Calculated properties

Formula, Symmetry, System, Method, Remark, ΔE_sub [eV]
mercury zinc telluride Hg3Zn4Te7, "P1, no. 1", "aluminum replacing mercury (Al_Hg) (site 1 of 3), 1 of 6 replaced", hybrid DFT (HSE06), doubtful: it includes the strain energy of another functional's geometry, 0.41
MoP, P3m1, "W substituting for Mo, 1 in 18", DFT (r2SCAN), -, 0.53